{"compound": "near-interface regular In–O bond, a-SiO2 on a-InGaZnO4", "system": "1.8 Å into the amorphous InGaZnO4 from interface 1, total charge 0, reaction: among the atoms of In-O + HF, a step that breaks In-O, In-O, Zn-O, Zn-F, Zn-O and O-H and forms In-O, In-F, Zn-O, Zn-O and O-H", "method": "RPBE", "remark": "one path at one site in one model; a more direct path may be much lower; may include a change elsewhere in the stack; not checked against measurements", "forward barrier [eV]": 0.98, "reverse barrier [eV]": 1.19}
{"compound": "SiO2 on (001) silicon (model 2)", "system": "Si dangling bond (backed by three Si, a centre of the Pb family) near the interface, 1.2 Å into the Si from interface 2, total charge 0, reaction: Si-H + H2O → Si-OH + H2", "method": "RPBE", "remark": "one path at one site in one model; a route with other bond changes is lower; not checked against measurements", "forward barrier [eV]": 1.73, "reverse barrier [eV]": 2.03}
{"compound": "a Si dangling bond (backed by three O) near the interface of SiO2 on the polar faces of 4H-SiC", "system": "4.6 Å into the amorphous SiO2 from interface 1, the Si face, (0001), of 4H-SiC against SiO2, total charge 0, reaction: Si-H + HF → Si-F + H2", "method": "HISS", "remark": "one path at one site in one model; not checked against measurements", "forward barrier [eV]": 1.81, "reverse barrier [eV]": 2.85, "reaction energy (final less initial state) [eV]": -1.04}
{"compound": "a Ge dangling bond (backed by three Ge) near the interface of GeO2 on Ge(001)", "system": "1.5 Å into the Ge from interface 2, total charge 0, reaction: Ge• + HF → Ge-F + H", "method": "r²SCAN", "remark": "one path at one site in one model; the released atom ends up bonded, not free; more than one step, with one saddle converged; the reactants have a lower arrangement; not checked against measurements", "forward barrier [eV]": 1.15}
{"compound": "unsaturated Si bond (backing atoms Ge, Ge, Si) in the vicinity of the boundary between HfO2/SiO2 and Si0.75Ge0.25(001) constrained to the Si in-plane lattice parameter", "system": "0.6 Å into the Si0.75Ge0.25 from interface 4, the lower (001) face of Si0.75Ge0.25 against SiO2, total charge 0, reaction: Si-F + H2O → Si-OH + HF", "method": "r2SCAN+rVV10", "remark": "one path at one site in one model; not checked against measurements", "forward barrier [eV]": 1.59, "reverse barrier [eV]": 1.33, "reaction energy (final less initial state) [eV]": 0.26}
{"compound": "missing O atom near the interface of amorphous Al2O3 with amorphous In3GaZn2O8", "system": "1.3 Å into the amorphous In3GaZn2O8 from interface 1, total charge +1, reaction: H in the O vacancy → the vacancy + H on a nearby anion", "method": "r²SCAN", "remark": "one path at one site in one model; not checked against measurements", "forward barrier [eV]": 1.45, "reverse barrier [eV]": 0.95, "reaction energy (final less initial state) [eV]": 0.50}
{"compound": "a regular Al-O bond near the interface of amorphous ZrO2 on amorphous Al2O3", "system": "1.0 Å into the amorphous Al2O3 from interface 1, total charge 0, reaction: Al-O + H2 → Al-H + H-O", "method": "HSE06", "remark": "one path at one site in one model; not checked against measurements", "forward barrier [eV]": 0.27, "reverse barrier [eV]": 0.37, "reaction energy (final less initial state) [eV]": -0.10}
{"compound": "Si dangling-bond defect (nearest neighbors: two O, one Si) near the Si0.75Ge0.25(110)/SiO2 interface with the Si0.75Ge0.25 epitaxially strained to Si", "system": "1.4 Å into the amorphous SiO2 from interface 1, total charge 0, reaction: Si• + HCl → Si-Cl + H", "method": "LC-ωPBE", "remark": "one path at one site in one model; not checked against measurements", "forward barrier [eV]": 0.86, "reverse barrier [eV]": 1.08, "reaction energy (final less initial state) [eV]": -0.22}